## amorphous phase of In-Ga-Zn-O with 1:1:4 cation stoichiometry, Zn atom (bonded to 4 O at 1.94 to 2.10 Å), defect-free quenched configuration #5
LAK on r2SCAN geometries results
remark: such values missed their lab check; a learned potential made the glass
quadrupole coupling C_Q of ⁶⁷Zn: 30.4 MHz

## amorphous phase of In-Ga-Zn-O with 5:1:3 cation stoichiometry, Zn atom (bonded to 4 O; 3.93 Å from the defect) at an O vacancy with one H 2.4 Å away (charge -1; as H on metal; the missing O was bonded to 2 In, 1 Ga and 1 Zn; the metals nearest to the vacant site are In at 1.5 Å, In at 1.8 Å, Zn at 2.6 Å, Ga at 2.9 Å and Zn at 3.7 Å)
LAK on r2SCAN geometries results
remark: such values missed their lab check; a learned potential made the glass; it may ionize in a larger cell; metals trap two of the electrons, and in HSE06 such forms are almost never as stable as charge +1
quadrupole coupling C_Q of ⁶⁷Zn: -18.6 MHz